Computed values

Crystal & Symmetry & System & measured & Functional & ΔH$_{f}$ [eV per atom] \\
\hline
Sc5NiSi2 & Amm2 & - & - & r2SCAN & -0.59 \\
BaZnBi$_{2}$ & Imm2 & - & - & r2SCAN & -0.62 \\
InMoF$_{6}$ & Imma & - & - & r2SCAN & -2.67 \\
RaB6 & Pm-3m & no spin & - & PBE & -0.34 \\
Ca(OH)$_{2}$·H$_{2}$O & Pm & - & - & r2SCAN+D3 & -1.66 \\
Li$_{2}$IrP & P6$_{3}$/mmc & - & - & r2SCAN & -0.60 \\
Ta$_{2}$WB$_{2}$ & P4/mbm & - & - & PBE & -0.68 \\
MgZrSi & P4/nmm & - & - & r2SCAN & -0.51 \\
SrMnO3 & R-3m & - & - & r2SCAN+U & -2.54 \\
Zr$_{2}$Ge & I4/mmm & - & - & r2SCAN & -0.75 \\
Rb$_{3}$TeBr & R3c & - & - & r2SCAN+rVV10 & -1.42 \\
Lu3CuO5 & R3m & - & - & r2SCAN & -3.19 \\
Np3Ru2Hg & P4/mmm & - & - & PBE & 0.07 \\
CePt4In & F-43m & - & - & r2SCAN & -0.88 \\
Tl$_{2}$SCl$_{6}$ & Fm$\bar{3}$m & - & - & r2SCAN+rVV10 & -0.76 \\
SrReO$_{3}$ & Imma & - & - & r2SCAN & -2.31 \\
hexagonal CePO$_{4}$ & - & - & CePO4 (monazite, P21/c): formation enthalpy -1942.6 kJ/mol (298 K) & r2SCAN+U & -3.34 \\
Ti$_{4}$VS$_{5}$ & P$\bar{6}$m2 & non-spin-polarized & - & r2SCAN & -1.50 \\
KPbBr$_{3}$ & Cmcm & - & - & r2SCAN+rVV10 & -1.43 \\
FeReN$_{2}$ & P$\bar{6}$m2 & - & - & r2SCAN & -0.07 \\
Y2CdTe4 & Imma & - & - & r2SCAN+rVV10 & -1.26 \\
MnF & R$\bar{3}$m & - & - & r2SCAN+U & -1.85 \\
LiMg2PtIn2 & F222 & - & - & PBE & -0.36 \\
GaCrV$_{2}$O$_{6}$ & R3 & - & - & r2SCAN+U & -2.38 \\